DFT results

Crystal & System & Theory & Remark & Result \\
\hline
a-InZnO (In:Zn = 1:3) & O atom (bonded to 2 In and 2 Zn at 1.99 to 2.29 Å), quenched structure 7, no defects & r2SCAN meta-GGA & such values missed their lab check; a learned potential made the glass & C_Q (e²qQ/h) of ¹⁷O 2.65 MHz; asymmetry parameter η of the electric field gradient tensor 0.59 \\
SiCl$_4$(a) → SiCl$_3$(a) + Cl(a) on Si-terminated t-MoSi$_2$(112) predosed to a coverage of 14.5 F atoms/nm² & slab cell with a surface area of 1.24 nm² & rev-vdW-DF2 & this method missed its lab check on clean surfaces' barriers; the surface itself rearranges; the layer has a lower arrangement that the search missed; the saddle has no imaginary mode on a rigid slab; may include a further rebuilding of the surface; the saddle is mainly another motion than the bond's breaking & activation energy (E$_a$) relative to the adsorbed reactant state 3.19 eV \\
β-Si3N4(0001) with 6.0 NH2 and 6.0 NH per nm² & etch step (*N)2(*NH)SiCl + HF(g) + H2O(g) → (*N)2(*NH)SiF + HCl(g) + H2O(g) (HF replacing Cl, with H2O as the proton's relay), 1.50 nm² cell & HSE06-D3(BJ)//r2SCAN+rVV10 with a ωB97M-V cluster correction & r2SCAN+rVV10 missed its lab check on barriers; a higher saddle may lie on the way & ΔE‡ relative to the adsorbed reactants 2.07 eV \\
cubic diindium trioxide & N incorporated on the O sublattice complexed with N incorporated on the O sublattice (N$_\text{O}$–N$_\text{O}$), charge +2, spin 1, about C2 symmetry, nucleus: In with 5 O at 2.11 to 2.20 Å and 1 N at 2.47 Å, 2.47 Å from the atom with the most spin, mean of 2 alike & HSE06 hybrid DFT & the isotropic part lacks core polarization & A(¹¹⁵In) principal value (smallest in magnitude) 52.6 MHz; principal ¹¹⁵In hyperfine coupling constant of intermediate magnitude 54.0 MHz; ¹¹⁵In hyperfine A-tensor eigenvalue with the largest absolute value 81.2 MHz \\